- francium zinc phosphide (Fr₄ZnP₂) in No. 166: HISS+SOC calculated smallest valence-to-conduction band gap at the same k-point 1.405 eV
- SrNbIr₂Al intermetallic in No. 119: LDA DOS within ~0.2 eV of E_F 0.948 states/eV per atom
- calcium lanthanum selenide (CaLaSe₂) in No. 166: HSE12s+SOC DOS within ~0.2 eV of E_F 0.351 states/eV per atom, mean magnitude of the group velocity on the Fermi surface 6.464 10⁵ m/s
- ordered AuBr₀.₅I₀.₅ in No. 113, P = 0.5 GPa: HSE06+D3(BJ) cell volume per atom 28.2 Å³/atom